Simulation summary

## CsTa₃SnSb₂ (C2/m, #12)
r²SCAN+rVV10 results
volumetric mass density: 9.25 g cm⁻³
energy relative to competing phases: -24 meV atom⁻¹
energy of cohesion: 5.30 eV/atom
electronic DOS g(EF): 0.18 per eV per atom

## Fe₂Co₃Ga (P3̄m1, #164)
DFT-r2SCAN results
spin polarization P of the electric current (P < 0 for minority spin): 100 %
ωp,min over all directions: 4.85 eV
largest plasma energy ħω_p along any direction: 5.62 eV
resistivity × mean free path (ρλ): 15.0 10⁻¹⁶ Ω m²
product of bulk resistivity and mean free path along the most favourable axis: 13.8 10⁻¹⁶ Ω m²
resistivity times electron mean free path along the axis where the product is largest: 17.9 10⁻¹⁶ Ω m²

## Cu₇Se₄ (Pnma, #62)
r²SCANh results
calculated E_gap: 0.00 eV

## Zr₄Ta₉C₁₁ (P1, #1)
DFT-r2SCAN results
mean atomic volume: 12.6 A^3/atom

## SnGeTeSe (P63mc)
DFT-r2SCAN results
E_form: -0.25 eV/atom

## Sr2BiInS5 (Cmc21), (010) surface
r²SCAN+rVV10 results
surface energy γ: 0.60 J/m^2

## YPaO₄ (C2/m, #12)
DD-RSH-CAM with spin-orbit coupling results
calculated DD-RSH-CAM direct–fundamental gap difference Eg,dir − Eg: 0.02 eV

## Ti6GaC5Sb (P21/m)
DFT-r2SCAN results
volumetric mass density: 5.62 g cm⁻³
energy relative to competing phases: 13 meV atom⁻¹
energy of cohesion: 6.37 eV/atom
electronic DOS g(EF): 0.20 per eV per atom